Calculated properties

the reaction Mo((CH3)3CN)2(N(CH3)2)2* + O* → Mo(CH3C(CH2)(CH3)N)((CH3)3CN)(N(CH3)2)2* + OH* on Mo(110) precovered with 4.6 O per nm² (in-plane cell area 1.75 nm²) was studied in r2SCAN+rVV10//rev-vdW-DF2 (remark: the same calculation in rev-vdW-DF2 missed its lab check on clean surfaces' barriers), where its barrier height from the separately adsorbed reactants equals 1.96 eV.
the Ru(0001) surface reaction step Zn(C₂H₅)(s) + RuOF₄(s) → Zn(C₂H₅)F(s) + RuOF₃(s), with (s) denoting an adsorbed surface species was studied in rev-vdW-DF2 (remark: this method missed its lab check; a lower minimum lies just before the saddle), where its barrier height from the separately adsorbed reactants equals 0.16 eV.